First-principles data

MnCo2Al4 (201) (P4/mmm, tetragonal) by r²SCAN => surface energy 2.1 J/m2
In3AlAs4 (331) (P-43m, cubic) by r2SCAN+rVV10 (remark: may be polar) => surface energy 0.9 J/m2
BaZnO2 (02-21) (P3_121, trigonal) by r²SCAN => surface energy 0.9 J/m2
Ti2InN MAX phase (20-21) by r²SCAN => surface energy 1.6 J/m2
CaO (P63/mmc), (21-30) surface by r2SCAN+rVV10 => surface energy 1.0 J/m2 [experiment: CaO (Fm-3m): mean surface energy 1.31 J/m² (heat of solution)]
Ba10Sb4O3 (I4/mmm), (110) surface by r²SCAN => surface energy 0.4 J/m2
Ba3SrCa2W2O12 (001) (P1, triclinic) by r2SCAN+rVV10 (remark: may be polar) => surface energy 2.0 J/m2
CdVO3 (Pnma), (011) surface by r2SCAN+rVV10 => surface energy 0.9 J/m2
Ta4GeB (110) (P4/mcc, tetragonal) by r²SCAN => surface energy 2.9 J/m2
Nd3As2Se (103) (Immm, orthorhombic) by r²SCAN => surface energy 0.7 J/m2
Nb3B3C (111) (Cmcm, orthorhombic) by r2SCAN+rVV10 => surface energy 2.7 J/m2
Sr4Ta2O9 (0001) (P-3c1, trigonal) by r²SCAN => surface energy 0.6 J/m2